[PBE0-D3(BJ) on r2SCAN+rVV10 geometries] AlN (amorphous), reaction Al-N + HBr → Al-Br + H-N of one molecule with one Al-N bond, one 1.84 Å bond screened for low saddle-point and product energies, nearest neighbours 4 N for the attacked Al and 3 Al for the leaving N, whose remaining bonds lie 104° and 120° from this one (remark: a learned potential made the glass): calculated electronic gap of the cell at k = 0 before the gas molecule enters = 4.21 eV
[PBE0-D3(BJ) on r2SCAN+rVV10 geometries] amorphous MgSiO3, reaction Si-O + HF → Si-F + H-O of one molecule with one Si-O bond, at one 1.61 Å bond picked as typical, with the attacked Si bonded to 4 O, and the leaving O to 2 Si and 1 Mg at angles of 126° and 130° to the bond (remark: a learned potential made the glass; the attacked bond doesn't fully break; a higher saddle may lie on the way): calculated supercell bandgap at the Γ point in the transition state = 6.51 eV
[PBE0-D3(BJ) on r2SCAN+rVV10 geometries] phosphorus-doped oxide (PSG) with 1 P per 8 Si (Si32P4O74 cell), reaction P=O + HF → P(F)-OH of one molecule with one P=O bond, reaction at one representative 1.45 Å bond, the attacked phosphorus lying 1.45, 1.55, 1.55 and 1.59 Å from its four bonded O atoms, the double-bonded oxygen joined to 1 P (remark: the glass is a bond-switching model): calculated electronic gap of the cell at k = 0 before the gas molecule enters = 7.79 eV, calculated Γ-point band gap of the supercell in the pre-reaction complex = 7.81 eV, calculated supercell bandgap at the Γ point in the transition state = 7.84 eV, calculated cell bandgap at the Γ point after the reaction = 7.73 eV
[PBE0-D3(BJ) on r2SCAN+rVV10 geometries] a-SiCN:H with 39 at.% H (modeled as Si36N22C28H54), reaction Si-CH3 + NH3 → Si-NH2 + CH4 of one molecule with one Si-CH3 bond, attack at the Si of one SiN2C2 unit, 1.87 Å bond taken as typical, leaving C attached to 3 H and 1 Si at 107°, 111° and 115° to this bond (remark: the glass is a bond-switching model): calculated electronic gap of the cell at k = 0 before the gas molecule enters = 5.41 eV, calculated Γ-point band gap of the supercell in the pre-reaction complex = 5.41 eV, calculated supercell bandgap at the Γ point in the transition state = 4.40 eV, calculated cell bandgap at the Γ point after the reaction = 5.39 eV
[PBE0-D3(BJ) on r2SCAN+rVV10 geometries] amorphous SiBCN with 8% H (modelled as Si28B24N54C8H10), reaction B-C + H2 → B-H + H-C of one molecule with one B-C bond, at one 1.64 Å bond picked for a low transition state, with the attacked B bonded to 1 N and 2 C, and the leaving C to 2 B and 2 Si at angles of 91°, 117° and 121° to the bond (remark: the glass is a bond-switching model; this glass's gap and easiest reactions may be those of defects): calculated electronic gap of the cell at k = 0 before the gas molecule enters = 3.82 eV, calculated Γ-point band gap of the supercell in the pre-reaction complex = 3.82 eV, calculated supercell bandgap at the Γ point in the transition state = 3.81 eV, calculated cell bandgap at the Γ point after the reaction = 3.75 eV
[r2SCAN+rVV10] Al2O3 (amorphous), reaction Al-O + H2 → Al-H + H-O of one molecule with one Al-O bond, for cleavage of one 1.72 Å bond selected for a low transition-state energy, where the attacked Al has 4 O neighbors and the departing O has 3 Al neighbors, with angles of 127° and 148° to the bond at that O (remark: a learned potential made the glass; the attacked bond doesn't fully break): calculated cell bandgap at the Γ point after the reaction = 4.33 eV
[PBE0-D3(BJ) on r2SCAN+rVV10 geometries] organosilicate glass (SiCOH) with CH2 as a quarter of its bridges (modelled as Si32C16O48H32), reaction Si-O + HF → Si-F + H-O of one molecule with one Si-O bond, at one 1.62 Å bond picked for a low product, with the attacked Si bonded to 4 O, and the leaving O to 2 Si at an angle of 162° to the bond (remark: the glass is a bond-switching model): calculated electronic gap of the cell at k = 0 before the gas molecule enters = 7.01 eV, calculated Γ-point band gap of the supercell in the pre-reaction complex = 7.00 eV, calculated supercell bandgap at the Γ point in the transition state = 7.02 eV, calculated cell bandgap at the Γ point after the reaction = 7.03 eV
[r2SCAN+rVV10] La2Si2O7 (amorphous), reaction La-O + H2O → La-OH + H-O of one molecule with one La-O bond, single typical site, bond length 2.64 Å, first shell of target La: 8 O, of leaving O: 1 Si and 3 La, angles to the bond at O: 94°, 98°, 113° (remark: a learned potential made the glass): calculated electronic gap of the cell at k = 0 before the gas molecule enters = 4.90 eV, calculated Γ-point band gap of the supercell in the pre-reaction complex = 4.92 eV
[PBE0-D3(BJ) on r2SCAN+rVV10 geometries] p-OSG (SiCOH) with 2 CH3 per 3 Si (cell composition Si27C18O45H54), reaction Si-CH3 + H2 → Si-H + CH4 of one molecule with one Si-CH3 bond, attack at the Si of one SiO3C1 unit, 1.84 Å bond taken as typical, leaving C attached to 3 H and 1 Si at 111°, 111° and 111° to this bond (remark: the glass is a bond-switching model): calculated electronic gap of the cell at k = 0 before the gas molecule enters = 7.82 eV, calculated Γ-point band gap of the supercell in the pre-reaction complex = 7.85 eV, calculated supercell bandgap at the Γ point in the transition state = 6.17 eV, calculated cell bandgap at the Γ point after the reaction = 7.87 eV
[PBE0-D3(BJ) on r2SCAN+rVV10 geometries] Hf2Si2O5N2 (amorphous), reaction Si-N + HF → Si-F + H-N of one molecule with one Si-N bond, cleavage of one typical 1.7 Å bond between the attacked Si (bonded to 2 O, 2 N) and N (bonded to 3 Si, at 122° and 123° to the cleaved bond) (remark: a learned potential made the glass; the attacked bond doesn't fully break): calculated cell bandgap at the Γ point after the reaction = 4.96 eV
[PBE0-D3(BJ) on r2SCAN+rVV10 geometries] Y2Si2O7 (amorphous), reaction Y-O + HF → Y-F + H-O of one molecule with one Y-O bond, single representative site, r(Y–O) = 2.19 Å, 7 O on the attacked Y, 1 Si + 2 Y on the leaving O, angles to the bond 97°/123° (remark: a learned potential made the glass; the molecule falls apart with no barrier; the attacked bond doesn't fully break): calculated cell bandgap at the Γ point after the reaction = 6.70 eV
[PBE0-D3(BJ) on r2SCAN+rVV10 geometries] hydrogenated amorphous silicon carbide (SiC:H) with 42% H (modelled as Si40C44H60), reaction Si-H + HF → Si-F + H2 of one molecule with one Si-H bond, at one 1.5 Å bond picked for a low product, with the attacked Si bonded to 1 H and 3 C, and the leaving H to 1 Si (remark: the glass is a bond-switching model): calculated electronic gap of the cell at k = 0 before the gas molecule enters = 4.32 eV, calculated Γ-point band gap of the supercell in the pre-reaction complex = 4.32 eV, calculated supercell bandgap at the Γ point in the transition state = 4.35 eV, calculated cell bandgap at the Γ point after the reaction = 4.34 eV
[PBE0-D3(BJ) on r2SCAN+rVV10 geometries] amorphous silicon oxycarbide with 9% C and no H (modelled as Si42C10O64), reaction Si-C + H2 → Si-H + H-C of one molecule with one Si-C bond, at one 1.89 Å bond picked as typical, with the attacked Si bonded to 3 O and 1 C, and the leaving C to 4 Si at angles of 107°, 114° and 117° to the bond (remark: the glass is a bond-switching model): calculated electronic gap of the cell at k = 0 before the gas molecule enters = 7.16 eV, calculated Γ-point band gap of the supercell in the pre-reaction complex = 7.19 eV, calculated supercell bandgap at the Γ point in the transition state = 6.34 eV, calculated cell bandgap at the Γ point after the reaction = 7.30 eV
[PBE0-D3(BJ) on r2SCAN+rVV10 geometries] ZrSiO4 (amorphous), reaction Si-O + H2O → Si-OH + H-O of one molecule with one Si-O bond, single typical site, bond length 1.64 Å, target Si coordination: 4 O, leaving O coordination: 1 Si and 2 Zr, angles to the bond at O: 113°, 132° (remark: a learned potential made the glass): calculated electronic gap of the cell at k = 0 before the gas molecule enters = 6.17 eV, calculated Γ-point band gap of the supercell in the pre-reaction complex = 6.24 eV, calculated cell bandgap at the Γ point after the reaction = 6.08 eV
[PBE0-D3(BJ) on r2SCAN+rVV10 geometries] hydrogenated amorphous silicon carbonitride (SiCN:H) with 21% H (modelled as Si46N32C26H28), reaction Si-H + NH3 → Si-NH2 + H2 of one molecule with one Si-H bond, at one 1.47 Å bond picked as typical, with the attacked Si bonded to 1 H, 2 N and 1 C, and the leaving H to 1 Si (remark: the glass is a bond-switching model; this glass's gap and easiest reactions may be those of defects): calculated electronic gap of the cell at k = 0 before the gas molecule enters = 4.65 eV, calculated Γ-point band gap of the supercell in the pre-reaction complex = 4.65 eV, calculated cell bandgap at the Γ point after the reaction = 4.64 eV
[PBE0-D3(BJ) on r2SCAN+rVV10 geometries] BPSG oxide with atomic ratios B/Si = 3/14 and P/Si = 2/14 (simulation cell Si28B6P4O75), reaction B-O + H2 → B-H + H-O of one molecule with one B-O bond, at one 1.35 Å bond of the attacked BO3 unit, selected for low transition-state energy, the leaving O bridging 1 B and 1 Si at an angle of 134° (remark: the glass is a bond-switching model; the highest of 2 saddles; the attacked bond doesn't fully break): calculated supercell bandgap at the Γ point in the transition state = 7.57 eV